r²SCAN predicts that defect complex of an oxygen vacancy and an added fluorine atom near the a-HfO2/a-InGa3Zn2O8 heterointerface (2.5 Å into the a-InGa3Zn2O8 from interface 1) (remark: one site in one model; includes a wider rearrangement of the stack; a lower structure may be missing; not checked against measurements) has a binding energy versus interstitial F 5.4 Å into amorphous InGa3Zn2O8, positive if bound, p-type limit with EF at the a-InGa3Zn2O8 VBM of 0.17 eV, a binding energy (positive if bound) relative to interstitial F 5.4 Å into the amorphous InGa3Zn2O8, Fermi level at mid-gap of amorphous InGa3Zn2O8 of 1.61 eV and a fluorine binding energy with respect to interstitial F 5.4 Å into amorphous InGa3Zn2O8 (positive = bound), Fermi level at the conduction-band minimum of amorphous InGa3Zn2O8 of 1.61 eV.